Relaxed structures from a DFT study of Ga on Si's site near the interface of Si3N4 on the polar faces of Al0.25Ga0.75N

They can include metastable forms and reference structures, such as a clean host or a free molecule. Learned potentials proposed many of the starting structures, and made any amorphous part.

A periodic cell (Al40Ga111H42N292Si99, charge -1), relaxed in HSE06:
584
Lattice="11.0371 11.4701 0 -11.9201 11.4701 0 -0.3003 -0.2072 23.7841" pbc="T T T"
H -4.194 10.323 0.017
H 7.266 10.322 0.032
N 0.041 6.632 0.53
N -1.723 12.673 0.474
N 9.76 12.674 0.476
N -0.398 18.102 0.537
N -2.303 4.411 0.676
N -2.746 15.879 0.68
N 0.754 3.525 0.832
N 2.123 8.902 0.844
N -0.916 9.682 0.824
N -7.17 11.079 0.766
N 4.3 11.081 0.781
N -4.928 13.452 0.802
N 6.55 13.453 0.803
N -8.086 14.187 0.829
N 3.389 14.189 0.83
N 0.309 14.993 0.836
N -5.83 16.499 0.764
N 5.651 16.5 0.761
N 1.683 20.373 0.844
N -1.357 21.154 0.827
N -3.172 7.375 0.915
N -6.234 8.044 0.911
N 5.244 8.045 0.916
N -3.615 18.844 0.923
N 3.101 5.808 0.963
N -4.008 10.422 1.003
N 7.467 10.424 1.014
N -10.282 11.888 0.956
N 1.192 11.888 0.958
N 2.66 17.28 0.962
Ga -3.175 13.97 1.243
Ga 8.303 13.97 1.241
Ga -1.338 7.858 1.329
Al -2.228 10.971 1.315
Al 9.25 10.972 1.316
Ga -1.779 19.329 1.332
Al 0.408 1.681 1.355
Ga -0.525 4.873 1.39
Ga -3.644 5.575 1.438
Ga 1.787 7.052 1.371
Al 0.837 10.191 1.421
Ga -5.381 11.746 1.422
Ga 6.092 11.749 1.427
Ga -8.554 12.365 1.431
Ga 2.918 12.369 1.435
Al -0.038 13.151 1.355
Ga -6.232 14.664 1.395
Ga 5.245 14.666 1.392
Ga -0.967 16.344 1.393
Ga -4.086 17.045 1.441
Al 4.324 17.74 1.45
Ga 1.348 18.524 1.374
Al 0.398 21.662 1.421
Ga 2.58 4.095 1.454
Al 4.765 6.27 1.453
Ga -4.49 8.633 1.541
Ga 6.987 8.632 1.547
Ga -7.576 9.333 1.491
Ga 3.899 9.331 1.497
Ga 2.137 15.568 1.454
N -2.687 2.518 3.249
N -2.253 10.938 3.232
N 9.227 10.939 3.234
N 0.359 1.759 3.27
N -0.515 4.847 3.304
N -1.378 7.84 3.29
N 0.859 10.076 3.328
N -0.087 13.228 3.27
N -3.129 13.988 3.252
N -0.958 16.319 3.306
N -1.819 19.313 3.292
N 0.42 21.548 3.327
N 2.575 4.055 3.401
N -3.653 5.548 3.362
N -6.652 6.331 3.37
N 4.826 6.331 3.374
N 1.73 7.113 3.368
N -4.53 8.614 3.448
N -7.581 9.323 3.416
N 3.895 9.322 3.421
N -5.394 11.676 3.369
N 6.082 11.678 3.373
N -8.425 12.427 3.379
N 3.048 12.428 3.38
N -6.26 14.794 3.355
N 5.218 14.795 3.351
N 2.131 15.527 3.4
N -4.096 17.02 3.365
N 1.291 18.585 3.369
N 6.947 8.615 3.454
Ga -1.38 1.245 3.937
Ga -2.276 4.288 3.948
Al 3.04 5.83 3.917
Ga -0.935 9.647 3.928
Ga -10.233 11.919 3.914
Ga 1.242 11.918 3.913
Ga -1.825 12.713 3.938
Ga -4.924 13.484 3.925
Ga 6.555 13.488 3.923
Ga -2.719 15.759 3.95
Al 2.6 17.301 3.916
Ga -1.373 21.118 3.929
Ga 0.803 3.522 3.964
Ga -0.035 6.607 3.991
Ga -3.15 7.341 3.976
Al -6.263 8.08 4.012
Al 5.214 8.081 4.015
Al 2.136 8.853 3.996
Ga -4.027 10.435 3.969
Ga 7.452 10.437 3.968
Ga -7.134 11.144 4.034
Ga 4.34 11.146 4.032
Ga -8.018 14.226 3.987
Ga 3.46 14.228 3.985
Ga 0.36 14.993 3.961
Al -5.832 16.528 3.974
Al 5.646 16.527 3.971
Ga -0.475 18.08 3.991
Ga -3.59 18.814 3.977
Al 1.698 20.326 3.995
N 2.996 5.843 5.844
N 2.557 17.312 5.842
N -1.381 1.23 5.886
N 0.774 3.544 5.918
N -2.227 4.299 5.896
N -0.035 6.556 5.94
N -3.146 7.358 5.911
N -6.287 8.129 5.89
N 5.19 8.131 5.893
N -9.313 8.852 5.894
N 2.16 8.85 5.895
N -0.949 9.648 5.878
N -4.059 10.454 5.919
N 7.42 10.456 5.918
N -10.226 11.932 5.887
N 1.247 11.93 5.885
N -1.827 12.696 5.889
N -4.935 13.428 5.896
N 6.545 13.431 5.893
N -8.027 14.221 5.927
N 3.45 14.221 5.923
N 0.331 15.014 5.912
N -2.672 15.772 5.899
N -5.813 16.515 5.86
N 5.665 16.513 5.854
N -0.474 18.03 5.939
N -3.586 18.833 5.912
N -1.384 21.12 5.878
N -7.111 11.129 5.984
N 4.364 11.13 5.979
Ga -2.718 2.497 6.51
Ga 2.568 4.052 6.522
Al -0.499 4.798 6.525
Ga -3.607 5.554 6.498
Ga -6.706 6.319 6.513
Ga 4.77 6.322 6.512
Al 1.718 7.092 6.489
Ga -1.37 7.871 6.534
Ga -4.505 8.642 6.506
Ga 6.975 8.645 6.505
Al -7.584 9.364 6.524
Al 3.889 9.367 6.52
Ga -10.645 10.146 6.545
Ga 0.825 10.145 6.542
Ga -2.271 10.915 6.543
Ga 9.213 10.919 6.534
Al -5.374 11.683 6.532
Al 6.101 11.687 6.522
Ga -3.161 13.968 6.508
Ga -6.253 14.729 6.53
Ga 5.223 14.729 6.529
Ga 2.125 15.521 6.519
Al -0.938 16.272 6.518
Ga -4.047 17.033 6.502
Al 1.282 18.564 6.487
Ga -1.809 19.344 6.536
Ga 0.385 1.737 6.557
Ga -8.468 12.434 6.564
Ga 3.006 12.435 6.559
Ga -0.061 13.209 6.551
N -2.724 2.497 8.448
N -0.491 4.783 8.419
N -3.654 5.545 8.431
N 1.72 7.092 8.379
N -4.535 8.622 8.448
N -7.556 9.327 8.413
N 3.913 9.331 8.409
N -5.384 11.686 8.435
N 6.086 11.694 8.42
N -3.167 13.971 8.445
N -0.928 16.26 8.408
N -4.095 17.033 8.438
N 1.288 18.565 8.373
N 0.418 1.698 8.525
N 2.611 4.009 8.481
N -6.653 6.312 8.469
N 4.821 6.321 8.469
N -1.379 7.904 8.473
N 6.942 8.631 8.45
N -10.629 10.189 8.512
N 0.834 10.185 8.509
N -2.273 10.911 8.492
N 9.213 10.917 8.477
N -8.496 12.471 8.524
N 2.972 12.468 8.516
N -0.034 13.172 8.516
N -6.291 14.756 8.485
N 5.182 14.753 8.482
N 2.165 15.475 8.476
N -1.818 19.379 8.476
Ga -2.284 4.299 9.036
Ga -0.045 6.595 9.027
Ga -3.171 7.349 9.019
Al -6.258 8.084 9.031
Al 5.214 8.095 9.02
Ga -2.718 15.78 9.019
Al -5.821 16.507 9.045
Ga -0.476 18.069 9.022
Ga -3.607 18.839 9.034
Ga -1.393 1.232 9.11
Ga 0.844 3.512 9.135
Al -5.377 5.027 9.053
Ga 3.018 5.816 9.091
Ga -9.325 8.853 9.112
Ga 2.142 8.857 9.104
Ga -4.056 10.404 9.089
Ga 7.426 10.427 9.061
Ga -7.169 11.131 9.067
Ga 4.305 11.139 9.06
Ga -1.838 12.705 9.105
Ga -4.941 13.471 9.091
Ga 6.533 13.474 9.089
Al -8.022 14.229 9.104
Al 3.45 14.224 9.104
Ga 0.397 14.985 9.132
Ga 2.579 17.28 9.09
Ga -0.929 9.688 9.191
Al -10.202 11.919 9.168
Al 1.263 11.92 9.154
Ga -1.36 21.169 9.184
N -5.356 4.991 10.939
N -0.024 6.629 10.948
N -3.143 7.363 10.924
N -6.27 8.077 10.916
N 5.199 8.101 10.913
N -2.722 15.782 10.932
N -5.812 16.48 10.93
N -0.446 18.104 10.935
N -1.407 1.288 11.048
N -2.287 4.292 10.958
N 2.966 5.85 11.038
N 7.427 10.446 11.01
N -7.212 11.044 11.007
N 4.26 11.053 10.998
N -1.862 12.761 11.046
N 6.587 13.457 11.05
N -8.016 14.236 11.002
N 3.45 14.223 10.995
N 2.526 17.3 11.031
N -3.589 18.878 10.959
N 0.829 3.492 11.13
N -9.298 8.8 11.078
N 2.16 8.806 11.072
N -4.056 10.403 11.053
N -10.227 11.916 11.087
N 1.215 11.909 11.06
N -4.884 13.456 11.058
N 0.37 14.963 11.124
N -0.94 9.741 11.208
N -1.358 21.238 11.177
Ga -0.516 4.849 11.531
Ga 6.967 8.647 11.508
Ga -0.955 16.34 11.534
Al 0.355 1.699 11.647
Al -2.698 2.556 11.597
Ga -3.626 5.597 11.588
Ga -6.697 6.258 11.564
Ga 4.783 6.29 11.554
Ga -1.391 7.884 11.604
Ga -4.498 8.581 11.569
Al -7.551 9.258 11.606
Al 3.902 9.281 11.588
Ga -5.456 11.642 11.593
Ga 6.012 11.669 11.582
Al -0.096 13.173 11.639
Al -3.133 14.055 11.576
Ga -6.251 14.709 11.629
Ga -4.065 17.082 11.564
Ga -1.787 19.38 11.612
Al 1.658 7.069 11.676
Ga -8.444 12.435 11.704
Ga 2.999 12.43 11.707
Ga 5.212 14.692 11.656
Al 1.239 18.529 11.682
Ga 2.613 4.063 11.786
Ga -2.356 11.025 11.756
Ga 9.136 11.022 11.764
Ga 2.16 15.516 11.786
Ga -10.538 10.108 11.872
Ga 0.918 10.118 11.861
H 0.256 1.483 13.22
H -0.206 12.964 13.218
H 3.096 12.487 13.268
H -8.204 12.608 13.286
N -2.545 2.855 13.401
N -0.696 5.157 13.45
N -4.499 8.239 13.448
N -5.82 11.521 13.427
N 5.732 11.462 13.438
N -2.962 14.42 13.378
N -3.931 17.189 13.44
N -3.404 5.719 13.5
N -6.478 6.083 13.46
N 5.042 6.206 13.457
N 1.368 7.137 13.547
N -1.503 7.777 13.492
N 6.844 8.707 13.481
N -1.138 16.689 13.453
N -1.755 19.387 13.474
N -7.404 8.683 13.556
N 3.977 8.739 13.563
N 1.014 18.587 13.559
N 2.985 4.333 13.659
N 5.119 14.589 13.694
N -6.33 14.655 13.725
N 2.504 15.731 13.658
N -9.888 9.819 13.82
N 1.507 9.818 13.816
N 8.487 11.31 13.796
N -2.901 11.485 13.808
Si -2.348 4.486 13.929
H -0.027 4.496 13.872
H 4.122 9.685 13.946
H 6.083 14.831 13.946
H -5.354 14.902 13.927
H -0.491 16.01 13.881
Si -2.802 16.061 13.909
Si -3.093 7.364 14.008
Si -5.991 7.588 14.042
H -7.192 9.612 13.951
Ga -3.483 18.948 14.026
Si -0.237 6.799 14.11
Si 5.42 7.739 14.067
Si 6.91 10.449 14.143
Si -0.613 18.329 14.118
Si 4.117 16.079 14.209
Si -7.335 16.19 14.213
H 0.482 2.623 14.306
Si 2.323 8.344 14.324
H -0.001 14.133 14.303
Si 1.964 19.804 14.315
H 9.254 10.878 14.351
H -2.164 10.995 14.366
Si -4.522 11.216 14.493
Si -6.306 12.85 14.46
Si 5.364 12.743 14.56
Si 8.278 13.087 14.617
Si -3.071 13.212 14.566
N 0.579 3.371 15.003
N 0.106 14.87 15.007
Si 2.193 3.915 15.114
Si -10.566 10.589 15.118
Si 0.874 10.616 15.114
Si 1.732 15.372 15.127
N -4.653 12.879 15.156
N 6.789 13.095 15.339
N -10.389 12.265 15.376
N 1.088 12.28 15.391
N -0.824 10.677 15.541
N -2.252 4.302 15.596
N -2.723 15.814 15.581
N -1.225 22.088 15.555
N -1.381 1.794 15.732
N -3.016 7.841 15.71
N -8.534 14.216 15.69
N 2.919 14.219 15.723
N -5.784 7.652 15.753
N 5.688 7.673 15.763
N -4.887 10.185 15.779
N 6.575 10.16 15.79
N 4.236 11.926 15.761
N -7.252 11.952 15.772
N -1.823 13.327 15.776
N -3.433 19.43 15.846
N -0.393 6.772 15.864
N -7.215 16.328 15.947
N 4.266 16.295 15.946
N -0.813 18.273 15.883
Si -0.862 3.415 16.005
N -8.658 8.048 16.014
N 2.796 8.052 16.008
Si -1.313 14.954 16.016
Si -0.105 0.784 16.124
Si -0.535 12.302 16.146
Si 2.606 12.65 16.134
Si -8.895 12.656 16.136
H -2.385 5.11 16.183
H -2.887 16.606 16.186
N 1.947 5.253 16.252
Si -4.44 8.592 16.28
N 1.506 16.722 16.259
Si 7.037 8.593 16.377
Si -1.674 7.575 16.745
N 1.265 10.019 16.746
Si -7.096 7.925 16.75
Si 4.364 7.949 16.754
N -10.159 10.04 16.764
Si -6.205 10.87 16.773
Si 5.295 10.881 16.759
Si -7.38 14.827 16.829
Si 4.099 14.806 16.847
Si -2.086 19.081 16.789
H -5.499 13.537 16.922
H 5.976 13.551 16.918
Si 0.481 5.729 17
Si 0.054 17.227 17.012
Si 3.439 5.407 17.057
Si 3.005 16.857 17.052
Si -0.382 10.211 17.152
Si -0.772 21.67 17.176
Si 2.504 9.18 17.444
N -7.218 9.574 17.386
N 4.234 9.592 17.376
N -0.412 4.188 17.455
Si -8.95 9.162 17.455
N -0.861 15.693 17.467
N -6.225 13.845 17.575
N 5.236 13.816 17.599
H -4.671 6.052 17.696
H -5.093 17.55 17.715
N -1.188 8.916 17.784
N -9.327 12.84 17.782
N 2.175 12.815 17.79
N -1.55 20.384 17.849
N -0.132 0.315 17.869
N -2.077 6.426 17.941
N -0.588 11.795 17.869
N 4.05 6.716 17.957
N -4.393 8.777 17.999
N -5.073 11.6 18.029
N -2.496 17.916 17.975
N 3.619 18.168 17.953
N 3.504 4.013 18.052
N 7.048 8.775 18.071
N 6.411 11.579 18.052
N 3.059 15.479 18.07
H -9.911 12.115 18.168
H 1.621 12.076 18.192
N 0.6 6.738 18.433
H 8.342 13.593 18.434
H -3.164 13.621 18.506
N 0.18 18.204 18.461
Si -3.549 5.988 18.646
Si -4.109 10.367 18.726
Si -3.972 17.487 18.668
Si 7.366 10.364 18.771
Si -9.24 14.21 18.789
Si 2.238 14.197 18.792
Si -1.419 3.882 18.892
Si -1.857 15.371 18.907
N -1.836 2.2 18.974
Si 5.473 12.746 19.006
Si -6.012 12.762 19.004
N -2.274 13.688 18.988
N -3.123 4.428 19.199
Si -0.912 6.507 19.223
N -9.361 8.849 19.196
N 2.102 8.849 19.185
N -3.562 15.914 19.204
Si -1.112 0.683 19.275
Si -1.558 12.164 19.28
Si -1.335 17.991 19.254
N -2.501 10.677 19.355
N 8.984 10.669 19.378
Si -1.371 9.298 19.485
Si -1.79 20.775 19.524
Si -4.974 8.129 19.559
Si 6.496 8.129 19.618
Si 4.269 6.29 19.676
Si 3.839 17.745 19.67
N 1.312 3.035 19.825
Si 1.598 7.266 19.776
N -6.932 11.414 19.811
N 4.541 11.409 19.828
N 0.857 14.499 19.819
Si 1.178 18.734 19.797
N -0.548 4.97 19.924
N -0.983 16.447 19.945
N -8.097 13.773 19.973
N 3.355 13.774 20.004
N -6.497 16.388 20.032
N 4.989 16.376 20.035
N 2.559 5.864 20.122
N -3.978 6.865 20.095
N -6.578 7.929 20.118
N 4.887 7.928 20.149
N 2.136 17.331 20.141
N -4.416 18.337 20.131
N -1.578 7.773 20.165
N -4.836 9.757 20.166
N 6.639 9.76 20.213
N -5.519 13.966 20.222
N 5.953 13.95 20.234
N -2.01 19.25 20.203
Si -4.372 4.047 20.292
Si -4.813 15.537 20.293
N -0.029 9.89 20.443
Si -9.75 10.068 20.433
Si 1.717 10.063 20.429
N -9.773 11.795 20.358
N 1.698 11.788 20.365
Si 1.125 4.661 20.461
Si 0.691 16.126 20.468
N -0.453 21.363 20.489
Si -6.687 9.744 20.649
Si -8.141 12.212 20.648
Si -7.022 14.847 20.61
Si 4.454 14.838 20.613
Si 4.783 9.753 20.671
Si 3.33 12.208 20.66
Si 1.134 1.605 20.901
Si 0.69 13.073 20.902
N -0.485 0.946 20.999
H -0.387 10.705 20.954
N -0.93 12.41 21.001
H -0.805 22.181 20.997
Si -2.785 7.374 21.312
H 0.148 8.221 21.344
Si -3.221 18.849 21.341
N 0.695 7.362 21.396
N 0.27 18.829 21.413
H -0.268 19.695 21.369
N -8.327 9.893 21.522
N 3.136 9.89 21.532
Si -4.21 10.092 21.763
Si 7.263 10.094 21.8
N -4.128 4.322 22.033
N -3.541 11.746 22.02
N 7.936 11.748 22.035
N -4.572 15.797 22.036
N 0.773 4.829 22.177
N -1.933 6.03 22.21
N -3.274 8.742 22.172
N 8.202 8.742 22.206
N 0.339 16.296 22.186
N -2.37 17.498 22.226
N -5.938 10.153 22.253
N 5.527 10.151 22.283
H -4.348 12.293 22.334
H 7.13 12.305 22.336
N -7.846 12.416 22.328
N 3.621 12.412 22.341
N -7.411 15.118 22.267
N 4.07 15.116 22.272
Si -1.663 1.258 22.377
N 1.671 2.3 22.393
N -1.369 3.036 22.385
H -6.008 6.143 22.393
H 5.465 6.144 22.397
Si -2.106 12.726 22.375
N 1.224 13.767 22.395
N -1.813 14.505 22.387
Si -0.168 6.239 22.487
Si -0.602 17.706 22.496
Si -2.52 4.406 22.685
Si -2.962 15.876 22.691
Si -7.418 10.833 22.8
Si 4.044 10.832 22.816
Si -6.156 16.223 22.791
Si 5.325 16.221 22.788
Si 0.371 3.351 22.892
Si -8.496 13.886 22.891
Si 2.979 13.887 22.892
Si -0.073 14.818 22.895
H 1.893 8.685 23.609
H -1.264 9.457 23.586
H 1.45 20.152 23.608
H -1.708 20.927 23.589
H -3.525 7.332 23.69
H -6.503 7.888 23.676
H 4.974 7.892 23.681
H -3.97 18.808 23.699
